First-principles data

Q: What does DFT-LDA give for Sr$_{4}$Mg$_{4}$Si$_{3}$Ge [Pm]?
A: The mixing energy relative to SrMgSi and SrMgGe in the Pnma structure is -0.006 meV per atom.

Q: What does revM06 give for Sr$_{4}$Mg$_{4}$SiGe$_{3}$ [Pm] (remark: doubtful: it includes the strain energy of another functional's geometry)?
A: The mixing energy relative to SrMgSi and SrMgGe in the Pnma structure is 0.103 meV per atom.